Q: What does RPBE give for iodine in an interstitial position (Iᵢ) in cubic nickel in Fm3̄m (ferromagnetic, most stable site, I takes a site of Ni and pushes that atom out, I next to 12 Ni, host Ni displaced off the lattice sites, I taken from I2 gas) (remark: not checked against measurements; the lowest interstitial has a host atom off its site, which may take a high barrier to reach; in the undisturbed crystal it would dissolve less, bind to vacancies more strongly and perhaps move faster; the small cell strains the interstitial, raising its energy)?
A: The energy of solution ΔE_sol (ZPE not included) is 6.78 eV and the E_sol (with ZPE) is 6.80 eV.

Q: What does r²SCAN+rVV10 give for the reaction Ge-H* + WF6 → Ge-F* + WHF5 (ligand's swap with surface hydrogen) on H-covered Ge(100)-(2×1) at 1 ML (one H per dimer atom) (in-plane supercell area 1.28 nm²)?
A: The transition-state interatomic distance of the Ge–F bond made in the reaction is 2.10 Å, the transition-state interatomic distance of the W–H bond made in the reaction is 1.78 Å, the d(Ge–H) at the TS (bond cleaved) is 1.81 Å, the d(W–F) at the TS (bond cleaved) is 2.07 Å and the lower bound on the size of the imaginary frequency along the reaction coordinate at the TS is 85 cm-1.

Q: What does PBEsol on r²SCAN geometries give for an interstitial metal atom, Nb, in a-SiN:H with hydrogen concentration of 20 at.% (Fermi level at the middle of the band gap) (remark: not checked against measurements; the glass is a bond-switching model; no lower charge was tried)?
A: The stable charge state q is 0.00 e.

Q: What does PBEsol on HSE06 geometries give for the nitrogen-strontium pair (N(O)–Sr(Hf)) in o-hafnium oxide in Pca2₁ (charge 0, spin 1/2, on the O site with 3 Hf at a mean 2.10 Å, about C1 symmetry, nucleus: Sr with 7 O at 2.34 to 2.92 Å and 1 N at 2.71 Å, part of the defect, 2.71 Å from the atom with the most spin) (remark: the electron may be partly the host's own)?
A: The ⁸⁷Sr QCC (eQV_zz/h) is 81.8 MHz and the Voronoi spin population of the atom is 0.003 electrons.